Computed values

At the optB88-vdW//r2SCAN+rVV10 level, the reaction [C2H6N]* + MoCl5 → Cl* + [C2H6N]MoCl4 at a full inhibitor layer of (dimethylamino)trimethylsilane (bound by SiMe3(NMe2) + F* → C2H6N* + SiC3H9F; 2.5 per nm²) on amorphous HfO2 with 6.7 F per nm² (1.19 nm² cell) (remark: not checked against measurements; an unconfirmed saddle; one patch of a glass that a learned potential made; the slab has a lower form) shows a TS energy relative to separated reactants of -0.16 eV and a ΔE‡ (from the adsorbed state) of 0.91 eV.